Formula & Symmetry & System & Functional & Remark & Result \\
\hline
cation-first AlGaP2 on +1.25% strained Si & - & - & r²SCAN & positive if it keeps its carrier in the second material & valence band offset (VBO) 1.15 eV; conduction-band offset ΔEc 0.0892 eV \\
Hf3Al & Pm-3m, #221 & (110) surface & DFT (PBE) & - & E_surf 1.98 J m⁻² \\